Computed values

crystal; symmetry; method; result
HfPd2Au6; C2/m; DFT-r2SCAN; "ħω_p 4.54 eV; rms Fermi velocity ⟨v_F²⟩^(1/2) 6.68 ×10⁵ m/s; interconnect figure of merit ρλ 17.2 ×10⁻¹⁶ Ω m²; minimum plasma frequency 4.38 eV; ωp,max 4.83 eV; ρλ along the most favorable axis 15.5 ×10⁻¹⁶ Ω m²"
Ti4ZnGaN2; P-6m2; DFT-r2SCAN; ⟨ε2^inter⟩ (800–2500 nm) 40